* L12 CoNi3 (Pm-3m): PBEsol+DMFT highest long-lived on-site d-electron moment in the paramagnetic (PM) phase 1.412 μB, maximum equal-time d-shell moment 1.794 μB, mass enhancement factor 3.170
* MoS2Se2V (P3m1), at 1 GPa: BEEF-vdW magnetic moment per atom 0.2 Bohr magnetons per atom
* BCaLiN2 (I-4m2): DFT-r2SCAN average electron effective mass 0.54 mₑ
* orthorhombic PdSi, -3.6% uniaxial strain along [001]: DFT-r2SCAN (remark: without LO-TO splitting) highest optical phonon frequency at Γ 381 cm-1
* tantalum tungsten molybdenum sulfide TaWMo2S8 (P3m1), +1% biaxial strain in the (0001) plane: rVV10 lowest zone-center optical phonon frequency (negative if imaginary) 16.35 cm-1
* BeCl6GeK2 (R3): DFT-HSE06 computed smallest valence-to-conduction band gap at the same k-point 5.415 eV
* bismuth indium selenide BiIn3Se6 (Pm): B1WC computed smallest valence-to-conduction band gap at the same k-point 1.844 eV
* InS (Pnnm), -3.6% biaxial strain in the (100) plane: DFT (LDA) (remark: doubtful: the result may owe much to the strain of another method's geometry) computed bandgap energy 1.7 eV; vs expt.: unstrained InS (orthorhombic, Pnnm): band gap 1.9 eV
* GeZr2S3Se3 (P3m1): DFT-HSE06 computed smallest valence-to-conduction band gap at the same k-point 1.469 eV
* CFLaO3 (P-62m), +2.4% shear strain between [0001] and [11-20]: DFT-PBEsol energy difference ΔE with respect to the unstrained lattice 0.793 meV per atom, shear stress σ_s 0.866 GPa
* intermetallic Ba2MgAu (P3m1): DFT-PBEsol resistivity–mean free path product in the basal plane 21.47 10⁻¹⁶ Ω m², out-of-plane (c-axis) ρλ product 19.72 10⁻¹⁶ Ω m², ν (Hill average) 0.303, longitudinal sound velocity v_l (polycrystalline) 2.126 km/s, transverse elastic wave velocity in the polycrystal 1.131 km/s, θ_D^el 108.9 K
* barium calcium telluride BaCa4Te5 (C2/m): DFT-PBEsol computed smallest valence-to-conduction band gap at the same k-point 1.910 eV